Calculated properties

formula  system  method  remark  Fermi contact term of the ¹H hyperfine interaction [MHz]  principal value of A(¹H) with the smallest magnitude [MHz]  principal ¹H hyperfine coupling constant of intermediate magnitude [MHz]  A_max(¹H) (hyperfine principal value of largest magnitude) [MHz]
low-density non-crystalline InGaZnO4 (mass density 5.24 g/cm³)  H atom (neighbours Zn at 1.55 Å (which has 2 O); nearest O at 2.74 and 2.77 Å) at an O vacancy holding one H (charge 0; as H on metal; the missing O was bonded to 1 In, 1 Ga and 1 Zn; nearest metals Zn at 2.1 Å, Ga at 2.2 Å, In at 2.3 Å, Zn at 2.8 Å and In at 3.0 Å)  LAK on r²SCAN geometries  not checked against measurements; a learned potential made the glass; this form is never the stable one in HSE06  67.3  65.3  65.9  70.6